DFT results

MACE-MPA-0 (machine-learned potential) predicts that SrAg3Al2 intermetallic (space group P6/mmm, No. 191) has a C44 of 32.17 GPa, a Hill-averaged Poisson ratio of 0.298, a longitudinal wave velocity of the polycrystalline aggregate of 3.835 km s⁻¹, a vt (polycrystal) of 2.058 km s⁻¹ and a Debye temperature from elastic constants of 246.3 K. HSE gives a two-dimensional structure of NbSe2Cl2 an E_vac − E_CBM of 3.8 eV. GGA-PBEsol predicts that BaSn3S4 (space group Cmmm) has a V/N of 26 Å^3/atom. r2SCAN+SOC gives HfVMoGa4 intermetallic (space group I-4m2, No. 119) an average DOS within approximately ±0.2 eV of the Fermi level of 0.509 states/eV per atom.